an isolated pair of neutral C and Si atoms, lowest electronic state found, relative to the separate atoms | scalar-relativistic CCSD(T) (remark: not checked against measurements; less sure, as one determinant describes the pair poorly) | energy relative to the separated atoms at R = 1.2 Å 4.696 eV | energy relative to the separated atoms at R = 1.3 Å 0.750 eV
H interstitial in amorphous In-Ga-Zn-O (In:Ga:Zn = 1:4:1), simulation cell of 174 atoms, sample ID 6 | HISS + transition-state theory with r²SCAN prefactors (remark: a learned potential made the glass; the activation energy is too high, to judge by measurements) | activation energy for defect diffusion (charge +1, 100–400 °C) 1.54 eV | log10 of the Arrhenius prefactor of the diffusivity in cm²/s for charge +1 between 100 and 400 °C -0.9
gas-phase reaction Hf(OH)(OMe)3 → Hf(OMe)3 + OH | PBE0-D3(BJ) (remark: not checked against measurements) | bond dissociation energy at 298 K (as an enthalpy) 518.7 kJ/mol | entropy change of the reaction at 298 K and 1 bar 157 J/(mol K)
aqueous Ga-N scission with HF2⁻ as the etching species (Ga(OH)2(H2O)-NHGa(OH)2(H2O) cluster for GaN), 3 additional explicit water molecules, 1 M etchant, alternative to the lowest pathway found, incoming group binds to the metal first | r²SCAN-D4/SMD//B3LYP-D4 (remark: this method missed its lab check; the metal has fewer neighbors than in many solids, so may react far more easily than its film; the metal may hold too few waters; ωB97M-V's barriers on metals are below measured ones; forms with a further bridge, which can be much lower, were left out) | ΔG‡ at 25 °C (maximum rise in G from the reactants or any prior minimum) 61.5 kJ/mol
gaseous Hf2(C5H12N3)6Cl2 (C5H12N3 has SMILES CN(C)C(=[N-])N(C)C), from the crystal with space group P-1, 1 formula unit per primitive cell | rev-vdW-DF2 | electric dipole moment 0.00 D | mean Hf-Cl bond length 2.509 Å | mean Hf-N bond length 2.082 Å | mean bridged Hf-Hf distance 3.386 Å
gaseous GeMe(OMe)2, name: dimethoxo(methyl)germanium | ωB97M-V//ωB97X-D3(BJ) | energy change of the cation on relaxation from the neutral geometry -1.32 eV | energy of the relaxed anion relative to the anion at the neutral geometry -0.78 eV
zinc-blende GeSi, point defect I(Ge) | DFT (r2SCAN) | nearest-neighbour I–Si distance, charge state 0 2.69 Å | Δr(I) from the lattice site, q = 0 0.14 Å
the gas-phase reaction Hf(MeCp)2(CH3)2 + HOSiH2OSiH2OH → Hf(OSiH2OSiH2OH)(MeCp)(CH3)2 + MeCpH, second reactant: a molecular model of a pair of neighbouring silanols; surface modeled: silica; MeCpH: 1-methylcyclopentadiene | r²SCAN-D4//ωB97X-D3(BJ) (remark: not checked against measurements; the new group bends back onto the metal, which a surface may not allow) | ΔH of reaction at 298 K -28.5 kJ/mol
m-HfO2, point defect N(i), charge 0, spin 1/2, about C1 symmetry, nucleus: O with 3 Hf at 2.04 to 2.10 Å, 3.7 Å from the atom with the most spin | PBEsol on HSE06 geometries | isotropic ¹⁷O hyperfine constant A_iso -1.85 MHz | electron–nuclear dipolar coupling constant T for ¹⁷O (A∥ = A_iso + 2T) -1.58 MHz | e²qQ/h for ¹⁷O -0.83 MHz | net unpaired spin inside the atomic Voronoi polyhedron 0.009 electrons
O3≡Si• dangling bond near the SiO2/Si0.75Ge0.25(110) interface, with the Si0.75Ge0.25 pseudomorphically strained to Si, a-SiO2 side of interface 2, d = 4.3 Å | hybrid DFT (HSE06) (remark: one site in one model; one charge is only metastable; this method missed its lab check) | vertical CTL from q = -1 to q = 0 with respect to the Si0.75Ge0.25 VBM 0.37 eV | structural relaxation energy after vertical charging, q = -1 to q = 0 1.36 eV | configuration-coordinate difference ΔQ between the 0 and -1 charge states 2.4 amu^½ Å
Si(100)-(2×1), with one H on each dimer atom, etch step (*Si)2(*SiH)SiF + HF(g) + H2O(g) → (*Si)2SiF2 + *SiH2 + H2O(g) (HF breaking the Si-Si dimer bond, with H2O as the proton's relay; biaxially strained by -2%), 1.14 nm² cell | r²SCAN+rVV10 | d(Si–F) of the new bond in the product 1.60 Å | d(Si–H) of the new bond in the product 1.48 Å
alpha-Al2O3, point defect Mo(Al) | r²SCAN with HSE06 band edges (remark: less sure for a partly filled d or f shell; a charge may not be stable; the host's gap may be too narrow) | charge-state transition level (2−/1−) referenced to the VBM 7.91 eV | charge-state transition level (2−/1−) under the CBM 0.20 eV | charge-state transition level (3−/2−) referenced to the VBM 8.01 eV | charge-state transition level (3−/2−) under the CBM 0.10 eV
amorphous In-Ga-Zn-O (In:Ga:Zn = 1:2:1), O atom (bonded to 2 In, 1 Ga and 1 Zn; 3.20 Å from the defect) at an O vacancy holding one H (charge -1; as H on metal; the missing O was bonded to 2 In and 1 Ga; nearest metals Ga at 1.6 Å, In at 1.9 Å, In at 2.3 Å, In at 3.2 Å and Zn at 3.3 Å) | DFT (r2SCAN) (remark: such values missed their lab check; a learned potential made the glass; metals trap two of the electrons, and in HSE06 such forms are almost never as stable as charge +1) | ¹⁷O quadrupole coupling C_Q (eQV_zz/h) 3.37 MHz | η (EFG) 0.57
gas-phase reaction RuCp2 + Si(NH2)4 → Ru(NH2)Cp + Si(NH2)3(cyclo[CHCHCHCHCH]), second reactant: a molecular model of an amino group; surface modeled: silicon nitride | ωB97X-D3(BJ) (remark: another of the model's groups binds in the highest saddle, which may lie too low) | relative entropy ΔS of the singlet TS in step 1 of 2 at 298 K and 1 bar (separated reactants as zero) -175.2 J/(mol K) | change in zero-point energy from the free reactants to the transition state of step 1 of 2 on the singlet surface 5.5 kJ/mol
amorphous In-Ga-Zn-O (In:Ga:Zn = 1:1:2), O atom (bonded to 1 In, 1 Ga and 2 Zn; 3.13 Å from the defect) at interstitial H (charge +1; as a hydroxyl; nearest metals Zn at 2.3 Å, Ga at 2.4 Å, Ga at 2.7 Å, Zn at 2.9 Å and Zn at 3.1 Å) | LAK on r²SCAN geometries (remark: such values missed their lab check; a learned potential made the glass; includes a lasting rearrangement of the glass) | ¹⁷O quadrupole coupling C_Q (eQV_zz/h) -2.02 MHz
a free-standing (101) film of 4 cation layers cut from anatase (I41/amd) TiO2, 2×1 cell, with 1 H2O taken up on each face per 39 Å² cell | r²SCAN+rVV10 (remark: not checked against measurements) | vertical distance from cation layer 1 to cation layer 2, counted from the surface and averaged over the upper and lower faces 3.525 Å | vertical distance from cation layer 2 to cation layer 3, counted from the surface and averaged over the upper and lower faces 3.497 Å